Computed values

Si adatom on the Si-terminated (112) surface of C11b MoSi2, most stable of the surface-atom displacements tried in the original surface cell by DFT (r2SCAN) (remark: not checked against measurements; may depend on the cell's size; this form of the face wouldn't be stable in equilibrium; may not be converged with the cell's size) → effective formation energy (against the bulk, stoichiometric crystal at 300 °C) 0.08 eV
2H-AlN, strontium dopant on an aluminum site, total magnetic moment 2 μB for q = +1 and 1 μB for q = 0 by DFT (r2SCAN) (remark: such barriers missed their lab check, and real ones can be far lower) → classical capture barrier from the configuration-coordinate curves (hole capture at charge 0) 0.01 eV, Marcus capture barrier (hole capture at charge 0) 0.01 eV
amorphous GeS2, one NH3 molecule by transition-state theory on r²SCAN+rVV10 (remark: not checked against measurements; a learned potential made the glass; uncertain by an order of magnitude or more; a real film may be far more permeable; in some cells one of the path's saddles is unconfirmed, so the barrier may be too low, or a lower path may be missing, or the barrier is only a lower bound for its path, or the top is approximate, as no saddle converged) → log10 of the permeability in mol/(m s Pa) (dilute gas, 200 °C, median over 5 cells) -15.7, log10 of the permeability in mol/(m s Pa) (dilute gas, 400 °C, median over 5 cells) -15.6
the gas-phase ligand exchange AlH(CH3)Cl + BH3 → AlH2Cl + BH2CH3 by PBE0-D3(BJ)//ωB97X-D3(BJ) (remark: not checked against measurements) → reaction enthalpy at 298 K -8.8 kJ/mol
gas-phase oxidative addition TaHCp2 + NH3 → TaH2(NH2)Cp2 by transition-state theory with Eckart tunneling on ωB97M-V//ωB97X-D3(BJ) (remark: this method missed its lab check on rates; needs a change of spin, so may be far slower; another path, which needs no crossing of spins, may set the rate; may be far slower at low pressure; strong spin-orbit coupling is left out) → log10 of the reaction probability per collision (100 °C, singlet path, high-pressure limit) -9.7, log10 of the reaction probability per collision (200 °C, singlet path, high-pressure limit) -8.7, log10 of the reaction probability per collision (300 °C, singlet path, high-pressure limit) -8.0, log10 of the reaction probability per collision (400 °C, singlet path, high-pressure limit) -7.5
luzonite Ga3AlAs4 (space group P-43m), interstitial lithium, ordered alloy, under the most favorable growth conditions for the defect, Δμ_Li = -0.87 eV relative to the elemental phase by r²SCAN with HSE06 band edges + a hydrogenic model with r²SCAN's band mass (remark: a lower state may be missing; not checked against measurements) → formation energy with Fermi level at valence band top (charge 0) 1.30 eV
zinc-blende GaSb (space group F-43m), Co on Ga's site, charge -1, 3 unpaired electrons by DFT (PBEsol) (remark: the host's gap nearly or wholly closes in this functional) → stretching force constant between Co and Sb (the 4 nearest Sb) 5.8 eV/Å²
a-Ga-Zn-O (cation ratio Ga:Zn = 5:1), Ga atom (bonded to 4 O; 3.82 Å from the defect) at an O vacancy holding two H (charge 0; as two H on metals; the missing O was bonded to 2 Ga and 1 Zn; nearest metals Ga at 1.7 Å, Ga at 1.9 Å, Zn at 2.0 Å, Ga at 3.0 Å and Ga at 3.2 Å) by HSE06 on r²SCAN geometries (remark: such values missed their lab check; a learned potential made the glass) → quadrupole coupling C_Q of ⁷¹Ga -13.2 MHz
diamond cubic Si, substitutional tungsten impurity, charge -1, spin 1/2, about D2d symmetry, nucleus: Si with 4 Si at 2.35 to 2.36 Å, 5.95 Å from the atom with the most spin, mean of 4 alike by DD-PBE0 on HSE06 geometries → net spin on the atom (in its Voronoi cell) 0.005 electrons
substitutional S atom in the top layer of Mo(111) by rev-vdW-DF2 → height of S above the clean surface's top atoms 0.04 Å, displacement of S from the lattice site 0.04 Å, distance from S to the nearest Mo 2.49 Å, Bader charge of S -0.89 e, largest displacement of a host atom 0.08 Å
reaction TiCpCl3* → TiCl3* + (Cp)* on Si-terminated C54-TiSi2(111) precovered with 3.7 N(CH3)2 per nm², A = 1.36 nm² by harmonic transition-state theory on RPBE//rev-vdW-DF2 (remark: the surface itself rearranges; the layer rearranges into a higher form than its reference, and a lower one may exist; a lower path may have been missed; only an estimate, as no saddle converged; may be too fast, as any rise to the separated fragments isn't counted; the reactant is unbound in this method, so this means little) → log10 of the forward rate constant in s⁻¹ (200 °C) -30.5, log10 of the forward rate constant in s⁻¹ (300 °C) -22.9, log10 of the forward rate constant in s⁻¹ (400 °C) -17.6
clean (100)-oriented MgO surface, C atom (bonded to 3 H and C; one of 4 alike) of intact adsorbed Si(OEt)4, adsorbate coverage of 0.71 per nm² by PBEsol ΔSCF on r²SCAN+rVV10 geometries (remark: its lab check passed, but had no case like this) → core-level C 1s binding energy (from the vacuum level of the adsorbate-free surface, calibrated to one measured line) 289.63 eV
Si vacancy near the interface in a HfO2/SiO2/Si(110) stack, on the Si side, 4.4 Å from interface 1 (SiO2 on the top (110) face of Si), site with 4 Si nearest neighbors by TASK (remark: one site in one model; one charge is only metastable; a nearby site is lower; a lower state of another sort isn't counted; the same calculation in HSE06 missed its lab check) → transition level above valence band of Si (+2/+1) -0.45 eV, transition level above valence band of Si (+1/0) -0.16 eV
tetragonal ZrO2, iron dopant on a zirconium site by DFT (r2SCAN) (remark: this charge state isn't settled) → distance from the Fe atom to its nearest neighbour, O (charge -4) 1.92 Å, displacement of the Fe atom from the lattice site (charge -4) 1.18 Å
hydroxylated alpha-Al2O3 (0001) carrying 15.3 × 10¹⁴ bridging OH/cm², band of the bend of CH bonded to two C and Ru (mixed with the C-C stretch of CH bonded to two C and Ru; the 3rd highest in wavenumber of 5 such; 2 modes per cell) at the reacting site after the step O-H* + RuCp2 → O-Ru(C5H5)* + CpH, simulation cell of 1.4 nm² by r²SCAN+rVV10 (remark: such values missed their lab check in r2SCAN+rVV10; the product may have lower forms) → harmonic wavenumber of the band's lowest mode 994 cm-1, harmonic wavenumber of the band's highest mode 1000 cm-1
HfZrO4 (space group Pc), vacancy-tungsten pair (V_O–W_Hf), polar orthorhombic phase, Hf and Zr in alternate (001) planes, charge +1, spin 1/2, on the O site with 2 Hf and 2 Zr at a mean 2.19 Å, about C1 symmetry, nucleus: Zr with 7 O at 2.02 to 2.27 Å, 3.44 Å from the atom with the most spin by DD-PBE0 on HSE06 geometries → net spin on the atom (in its Voronoi cell) 0.007 electrons